Crystal  Symmetry  Case  Method  Remark  top zone-centre optical mode [1/cm]
trigonal Zn2Si  P-3m1  -  MACE-MPA-0 (machine-learned potential)  doubtful: it relaxed to a cell whose proportions differ from the given one's by over 8%; without LO-TO splitting  123
rhombohedral VTlF6  R-3m  -  DFT-HSE06  without LO-TO splitting  685
cubic PbBaGe2O6  Fm-3m  -  DFT (LDA)  without LO-TO splitting  742
tetragonal Ni2FeMn3  P4/mmm  +1.5% biaxial strain in the (110) plane  SevenNet-l3i5 (machine-learned potential)  without LO-TO splitting  280
cubic AuCuEr2  Fm-3m  -  DFT-HSE06  without LO-TO splitting  122
cubic GaCo2Fe  Fm-3m  -0.75% uniaxial strain along [111]  DFT-PBEsol  without LO-TO splitting  274
rhombohedral SnGePAs  R3m  -  DFT-PBEsol  without LO-TO splitting  318
cubic TiMg6O8  Fm-3m  +0.75% uniaxial strain along [001]  DFT-PBEsol  without LO-TO splitting  649
tetragonal SrSeO4  I41/a  -2.25% biaxial strain in the (001) plane  DFT-r2SCAN  without LO-TO splitting  893
monoclinic SbNS2F6  C2/m  at 2 GPa  HSE06+D3(BJ)  without LO-TO splitting  1585
cubic Al2Ni  Fm-3m  -  SOGGA  without LO-TO splitting  324
cubic Ir3CaB  Pm-3m  -  DFT-HSE06  without LO-TO splitting  597
orthorhombic Al5Mo  Amm2  -  EAM (force field)  without LO-TO splitting  267
L12 Rh3Ta  -  -  DFT-PBEsol  without LO-TO splitting  229
K5PS  P4/mmm  -  PET-OMat-S (machine-learned potential)  without LO-TO splitting  173
trigonal MnLaSbO6  P312  -  DFT-r2SCAN  without LO-TO splitting  692